Ti$_{3}$Fe$_{2}$Pd(110) (P4/mmm), 10.1 Å thick film
functional: PBEsol
work function Φ: 4.4 eV

ZrNiSi(001) (P4/nmm), 19.0 Å thick film
functional: r2SCAN+rVV10
work function Φ: 3.1 eV

In2Cu2Sn (C2/c), (001) surface, 8.6 Å film
functional: PBEsol
work function Φ: 4.1 eV

Zr2Ti2CrN5 (I4/mmm), (110) surface, 6.6 Å film
functional: r2SCAN
work function Φ: 2.6 eV

Mg2CuNiGe2 (Ibam), (010) surface, 6.2 Å film
functional: OFR2
work function Φ: 3.6 eV

Hf$_{3}$N(11$\bar{2}$0) (P6$_{3}$22), 13.8 Å thick film
functional: optPBE-vdW
work function Φ: 3.6 eV

TiMoCu(100) (P4/nmm), 7.8 Å thick film
functional: HSE06
work function Φ: 3.5 eV

VMo (Fd-3m), (110) surface, 8.6 Å film
functional: HSE06
work function Φ: 4.7 eV